Q: What does PET-OMat-S (machine-learned potential) give for Bi substituting for Te (Bi_Te) (site 1 of 3) in ordered In2S0.5SeTe1.5 [Cm] (1-in-9 replacement) (remark: doubtful: it includes the strain energy of another functional's geometry)?
A: The ΔE_sub is 1.0 eV.

Task: estimate the DFT (PBEsol) result for Al substituting for Co (Al_Co) (site 6 of 7) in Co7Pd2Ni5 intermetallic [P3m1] (Al doping level: 4.76%).
Answer: near-Fermi-level density of states (DOS, window half-width ≈ 0.4 eV) 1.255 states/eV per atom, spin polarisation near the Fermi level -60.41 %, net spin magnetization integrated over the cell 42.49 Bohr magnetons and largest atomic spin magnetic moment 1.694 Bohr magnetons